DFT results

amorphous InGaZnO4 (cooled at 3 K/ps), O atom (bonded to 2 Ga and 1 Zn; 3.70 Å from the defect) at interstitial H (charge -1; as a hydroxyl; nearest metals Ga at 2.2 Å, In at 2.5 Å, Zn at 2.6 Å, Ga at 2.7 Å and Ga at 2.8 Å); DFT-r2SCAN (remark: not checked against measurements; a learned potential made the glass; it may ionize in a larger cell; metals trap two of the electrons, and in HSE06 such forms are almost never as stable as charge +1; includes a lasting rearrangement of the glass; without the cell's charged background, about 0.2 eV higher per unit of positive charge; with the core hole its sign may differ); O 1s XPS binding energy shift (initial-state approximation) referenced to the mean of all O sites in the defect-free film: 0.07 eV; defect-induced initial-state shift in the O 1s binding energy of the same atom: 0.04 eV